According to rev-vdW-DF2, CNH(ads) → CN(ads) + H(ads) on Si-terminated PtSi(011) (axes b < a < c) (remark: the saddle is mainly another motion than the bond's breaking) has a N-H bond length in the transition state (breaking bond) of 1.05 Å, a rigid-slab imaginary frequency at the first-order saddle point, given as a positive number of 126 1/cm, a net adsorbate charge at the transition state from Bader analysis of -0.45 e and a zero-point energy correction to the forward activation energy of -0.03 eV.
At the DFT (r2SCAN) level, an O atom (bonded to 1 In and 2 Ga; 3.07 Å from the defect) at an O vacancy (charge 0; the missing O was bonded to 2 In and 1 Ga; nearest metals In at 1.5 Å, Ga at 1.9 Å, Zn at 3.0 Å, In at 3.1 Å and Ga at 3.4 Å) in a-InGaZnO4 at a low density of 4.75 g/cm³ (remark: such values missed their lab check; a learned potential made the glass; includes a lasting rearrangement of the glass) shows a ¹⁷O quadrupole coupling constant (C_Q) of 5.26 MHz and a quadrupolar asymmetry of 0.42.
According to transition-state theory with Eckart tunneling on ωB97M-V//ωB97X-D3(BJ), the gas-phase abstraction WH2Cp2 + H → WHCp2 + H2 (remark: not checked against measurements; in ωB97M-V at 300 °C it's limited by collisions, so only an upper bound; overstated, as the saddle lies below the reactants; strong spin-orbit coupling is left out) has a log10 of the high-pressure-limit rate constant (cm³ molecule⁻¹ s⁻¹) at 100 °C of -8.7, a log10 of the high-pressure-limit rate constant (cm³ molecule⁻¹ s⁻¹) at 200 °C of -8.6, a log10 of the high-pressure-limit rate constant (cm³ molecule⁻¹ s⁻¹) at 300 °C of -8.6 and a log10 of the high-pressure-limit rate constant (cm³ molecule⁻¹ s⁻¹) at 400 °C of -8.5.
At the HSE06 + transition-state theory with a kT/h prefactor level, a vacant oxygen site near the boundary between the Al2O3 overlayer and arsenic-terminated GaAs(001) (1.8 Å into the amorphous Al2O3 from interface 1, the upper As-terminated (001) face of GaAs against Al2O3, total charge +1, reaction: H in the O vacancy → the vacancy + H on a nearby anion) (remark: one path at one site in one model; not checked against measurements) shows a decadic logarithm of the forward rate constant in 1/s, corrected for zero-point energy, at 125 °C of -11.2, a decadic logarithm of the forward rate constant in 1/s, corrected for zero-point energy, at 400 °C of -1.1, a base-10 logarithm of the reverse rate constant (s⁻¹) including zero-point energy at 125 °C of 2.6 and a base-10 logarithm of the reverse rate constant (s⁻¹) including zero-point energy at 400 °C of 7.1.
At the r²SCAN ΔSCF level, an O atom (bonded to 3 Hf at 2.02 to 2.15 Å; 1.6 Å from the defect's centre; 3.1 Å into the amorphous HfO2 from the electrode's outer plane) at an O vacancy (2.2 Å into the amorphous HfO2 from the electrode's outer plane) in a stack of Ru(0001)/a-HfO2/Ru(0001) (remark: atoms' shifts narrowly missed their lab check; one small model of the interface; the stack has a lower, rebuilt form; includes a wider rearrangement of the stack; the oxide's binding energies are probably too high) shows an O 1s CEBE (zero at EF, scale calibrated to one measured line) of 530.35 eV.
According to r²SCAN+rVV10, O2/m-HfO2(001) (clean surface) (adsorbed without dissociation, 0.95/nm²) (remark: the surface is metastable, as it has a lower form) has a Bader charge on the adsorbate (net, positive for electron loss) of -0.75 e, a vacuum-level change caused by the adsorbate of 0.19 eV and a modulus of the adsorbate's Hirshfeld-projected spin magnetic moment of 0.00 μB.
According to PBEsol ΔSCF on r²SCAN+rVV10 geometries, a C atom (in C6H15NSi; bonded to 2 H and C, and to 2 W of the surface) of reacted SiH3(NiPr2) (split into C6H16NSi (on W) and H (on W)) on adsorbate-free W(110) (adsorbed at an areal density of 0.88/nm²) (remark: not checked against measurements; other products may be lower) has a C 1s binding energy shift with respect to C bound to 3 H and another C in gaseous SiH3(NiPr2) (adsorbate-free surface's work function added) of -1.23 eV.
At the LAK on r²SCAN geometries level, a Zn atom (bonded to 4 O; 2.92 Å from the defect) at an O vacancy (charge +2; the missing O was bonded to 3 In and 1 Zn; nearest metals In at 2.0 Å, In at 2.2 Å, In at 2.6 Å, Zn at 2.8 Å and Zn at 2.9 Å) in amorphous In-Zn oxide (In:Zn = 1:3) (remark: such values missed their lab check; a learned potential made the glass; includes a lasting rearrangement of the glass; the sign means little, as η is near 1) shows a ⁶⁷Zn quadrupole coupling C_Q (eQV_zz/h) of 17.2 MHz.
At the DFT (r2SCAN) level, a single Rb atom inserted into an amorphous SiN:H network with 20 at.% H (q = +1, ensemble mean over amorphous models, lowest-energy site in each) (remark: the glass is a bond-switching model; the guest binds to a flaw of the glass in some cells) shows a Bader charge of Rb of 0.83 e and a M_tot of 0 μB.
According to r²SCAN+rVV10, polar orthorhombic (Pca21) HfO2 with Sc on 6.25% of the cation sites and W on 3.12% of the cation sites (stress-free, one quasi-random Hf29Sc2WO64 cell) has a density ρ of 10.185 g/cm3 and an effective phonon frequency of the polar modes of 309 1/cm.
At the PW6B95-D3(BJ)//ωB97X-D3(BJ) level, the gas-phase reaction Al(CH3CH(CH3)O)(CH3)2 + Si(NH2)4 → Al(CH3)2(NH2) + Si(NH2)3(OCH(CH3)2) (second reactant: a molecular model of an amino group; surface modeled: silicon nitride) (remark: not checked against measurements) shows a ΔHTS (298 K, singlet, step 1 of 2, vs. separated reactants) of -64.0 kJ/mol.
According to RPBE on r²SCAN geometries, slip by 1/2[1-11] on (110) in Nb (Im-3m) (under 3% compressive strain along the plane's normal, counting the work against that constant stress) (remark: not checked against measurements) has a γ_usf with in-plane atomic positions held fixed and relaxation along the plane normal of 737 mJ/m².
At the RPBE//rev-vdW-DF2 level, adsorbed H2 on NiAl(110) (mixed Al/Ni termination, Al(CH3) precoverage 7.5 nm⁻²) (periodic surface cell of 0.94 square nanometres) (remark: the same calculation in rev-vdW-DF2 missed its lab check on clean surfaces) shows an adsorption energy, with more negative values meaning stronger binding of 0.01 eV and an adsorption energy difference from the bare surface (positive if weaker) of 0.01 eV.
At the rev-vdW-DF2 level, cyclo[CH(SiH2)CHCHCHCH]* on Ni-terminated δ-Ni2Si(100) (b < a < c setting) shows a Bader charge on the adsorbate (net) of -0.16 e, a work-function difference between the surface with and without the adsorbate, one adsorbate per 1.05 nm² of -0.78 eV and a top harmonic vibrational frequency of the adsorbed species of 3067 1/cm.
At the HSE06-D3//r²SCAN+rVV10 level, AlMe2Cl adsorbed on bare GaN(10-10) (coverage 1.01 per nm², intact) (remark: not checked against measurements; counts from the monomer, though the vapour can be largely dimers; at best metastable, as a reacted form is lower in r2SCAN+rVV10) shows an Ead (negative values indicate attraction to the surface) of -3.19 eV.
According to ωB97M(2)//PBE0-D3(BJ), the gas-phase reaction Al(CH3)BrCl → AlBr + CH3Cl (remark: not checked against measurements) has a ΔHr(T = 298 K) of 284.3 kJ/mol.
At the hybrid DFT (HSE06) level, polar orthorhombic (Pca21) HfO2 with La on 6.25% of the cation sites and Nb on 6.25% of the cation sites (stress-free, one quasi-random Hf28La2Nb2O64 cell) shows a mean static relative permittivity at constant strain of 23.5, a static dielectric constant along the long a axis at fixed strain of 20.2, an εb at fixed strain (static) of 25.9 and a static k value along the polar c axis at fixed strain of 24.5.
At the rev-vdW-DF2//r²SCAN+rVV10 level, MoCl5 adsorbed on a full inhibitor layer of acetylacetone (enol) (bound by Hacac + OH* → C5H7O2* + H2O; 3.6 per nm²), less one molecule per cell, on amorphous Al2O3 with 7.2×10¹⁴ OH/cm² (1.11 nm² periodic slab model) (remark: not checked against measurements; a better pose may have been missed; one patch of a glass that a learned potential made; the adsorbed precursor has a lower state, perhaps behind a barrier; the slab has a lower form) shows an E_ads of the molecule (negative = bound) of -0.62 eV.
According to ωB97X-D3(BJ), the protolytic elimination of CH4 from Si(CH3)4 + HCOOH to form Si(CH3)3(OCHO) in the gas phase has a reaction entropy ΔSr (298 K, 1 bar) of -7.6 J/(mol K) and a ΔZPE of reaction of -3.0 kJ/mol.
According to r²SCAN+rVV10, tricarbonyl(2,3-dimethylbutadiene)ruthenium adsorbed on a-WO3 with 4.1 OH/nm² (W native oxide model) (1.46 nm² periodic slab model) (remark: not checked against measurements; one patch of a glass that a learned potential made) has an E_ads of the molecule (negative = bound) of -0.84 eV.
At the DFT (r2SCAN) level, an O atom (neighbours Ga at 1.83 Å (which has 5 O), Ga at 1.93 Å (5 O), In at 2.15 Å (5 O); 1.93 Å from the defect) at an O vacancy holding one H (charge -1; as H on metal; the missing O was bonded to 1 In and 2 Ga; nearest metals Ga at 1.6 Å, Ga at 2.2 Å, In at 2.5 Å, Ga at 2.7 Å and Ga at 3.5 Å) in amorphous In-Ga-Zn oxide (In:Ga:Zn = 2:3:1) (remark: such values missed their lab check; a learned potential made the glass; it may ionize in a larger cell; metals trap two of the electrons, and in HSE06 such forms are almost never as stable as charge +1) shows a ¹⁷O quadrupole coupling constant (C_Q) of 5.13 MHz and a quadrupolar asymmetry of 0.58.
According to r²SCAN+rVV10//rev-vdW-DF2, the reaction BHN(C(CH3)(NCH3))(CH3)* → Me-amd* + BH* on Cu(111) (Me-amd: N,N'-dimethylacetamidinate) (remark: not checked against measurements) has a reaction energy at infinite separation of the adsorbed species of 0.87 eV.
At the DFT (PBEsol) level, layered hexagonal (held flat) Al0.83Sc0.17N with La on 2.08% of the cation sites (stress-free, one quasi-random Al39Sc8LaN48 cell) (remark: not checked against measurements) shows a cell parameter a of 3.390 Å and a c-axis lattice parameter of 4.248 Å.
According to hybrid DFT (HSE06), F on C's site in C (Fd-3m) (charge -2, spin 1/2, about Cs symmetry, nucleus: C with 4 C at 1.46 to 1.55 Å, 1.46 Å from the atom with the most spin) has a carbon-13 contact hyperfine coupling of -26.2 MHz, a ¹³C anisotropic hyperfine parameter b (A∥ = a + 2b) of 1.02 MHz, a site spin magnetisation (Voronoi-cell integration) of -0.007 electrons, a local s-channel spin population (PAW-sphere projection) of -0.004 electrons and a Np↑ − Np↓ in the atom's PAW sphere of -0.018 electrons.
At the DFT (PBEsol) level, the band of the umbrella of CH3 bonded to C (3 modes per cell) at the reacting site after the step N-H* + Hf(NEtMe)4 → N-Hf(NEtMe)3* + HNEtMe on (101) facet of SiO2 (α-cristobalite) terminated by NH2 at an areal density of 4.9 nm⁻² (slab model with a cell area of 1.6 nm²) (remark: not checked against measurements; one of several forms of this termination; the product may have lower forms; rough, from few k-points) shows a per-cell infrared absorption intensity summed over x and y in the surface plane of 87 km/mol.
According to PBE0-D3(BJ), the gas-phase reaction TiCp(NMe2)3 + H2 → TiH(NMe2)3 + CpH has a magnitude of the imaginary vibrational frequency at the first-order saddle point of 1012 1/cm, a H···H separation in the TS geometry for the bond undergoing cleavage of 1.048 Å, a breaking Ti-C bond length in the transition state of 3.624 Å, a C-H distance of the forming bond at the TS of 1.371 Å and a Ti-H distance of the forming bond at the TS of 1.841 Å.
According to harmonic transition-state theory on rev-vdW-DF2, the reaction Ru(EtCp)2* → Ru(cyclo[C(CHCH3)CHCHCHCH])(EtCp)* + H* on Ru(0001) precovered with 7.5 NH per nm² (periodic surface cell of 1.59 square nanometres) (remark: this method missed its lab check on clean surfaces' barriers; any barrier to entering the layer is left out; may be too fast, as any rise to the separated fragments isn't counted) has a log10 of the unblocked reaction probability per gas-surface encounter at 300 °C (no blocking by the layer) of -5.2.
At the r²SCAN ΔSCF on HSE06 geometries level, a C atom (bonded to 1 C at 1.30 Å and 2 Si at 1.83 Å; bonded to the added C; 6.1 Å into the 4H-SiC from the interface at the C face (000-1) of 4H-SiC) at interstitial C (charge +1; spin moment 1 μB; 5.3 Å into the 4H-SiC from the interface at the C face (000-1) of 4H-SiC) in a stack of SiO2 on the (0001) and (000-1) surfaces of 4H-SiC (remark: atoms' shifts narrowly missed their lab check; one small model of the interface; the mean of any spin-split line; includes a move of the unpaired electrons, which photoemission may not show) shows a defect-induced shift in the C 1s binding energy of the same atom of 1.01 eV.
At the DFT (PBEsol) level, Ti-site Ru at the (011) twin boundary in the C54 phase of TiSi2 (A = 1.13 nm² per solute, unit cell set with c > b > a) (remark: not checked against measurements) shows a minimum segregation energy over all sites, relative to a substitutional site in bulk TiSi2 (negative if bound) of 0.09 eV.
According to RPBE//rev-vdW-DF2, the conversion of Rh(CH2CHCH2)3(g) + 9 O2(g) into elemental Rh(s) + 9 CO2(g) + 15/2 H2(g) (remark: this method missed its lab check, putting depositions too far uphill) has an electronic reaction energy ΔEr of -35.82 eV, a free energy change of the reaction at 200 °C, 1 bar of each gas of -40.30 eV, a free energy change of the reaction at 300 °C, 1 bar of each gas of -41.01 eV and a free energy change of the reaction at 400 °C, 1 bar of each gas of -41.75 eV.
At the rev-vdW-DF2 on r²SCAN+rVV10 geometries level, one CH4 molecule in hydrogenated amorphous silicon carbonitride (SiCN:H) with 21% H (modelled as Si46N32C26H28) (at one cell's lowest site, centred 2.46 Å from the nearest atom of the undisturbed glass, closest contact H to H 2.21 Å) (remark: not checked against measurements; the glass is a bond-switching model; for the intact gas, which may also react with the glass) shows an E_sol (vs. free gas, < 0 if bound) of -0.39 eV.
According to r²SCAN+rVV10, a rutile-type TiO2–SnO2 superlattice with (100) interfaces (alternating 1 and 3 cation planes, zero stress) (remark: not checked against measurements) has a formation energy ΔEf with respect to 0.25 TiO2 + 0.75 SnO2, both in the rutile structure of 42.6 meV per formula unit.